Simulation summary

- the gas-phase silylation AlCl3 + Si2H6 → Al(SiH3)Cl2 + SiH3Cl: ωB97X-D3(BJ) activation entropy ΔS‡ at 298 K and 1 bar for the singlet pathway from isolated reactants -156.5 J/(mol K), ΔE$_{ZPE}$ (singlet TS minus separated reactants) 6.4 kJ/mol